Calculated properties

rVV10 predicts that Ca6I6O2S [P-31m] has a ΔH_f of -2.16 eV per atom.